First-principles data

According to HSE06 hybrid DFT, Ga2ZnLa in P4/mmm, no. 123 has a calculated band gap of 0.00 eV.
At the DFT (PBEsol) level, Ta4N3 in I4/mmm, no. 139 (+2.4% uniaxial strain along [001], other dimensions held) shows a DOS within ~0.2 eV of EF of 0.335 states/eV per atom, an E_strained − E_unstrained of 13.12 meV/atom and a σ_uniaxial (tensile > 0) of 14.40 GPa.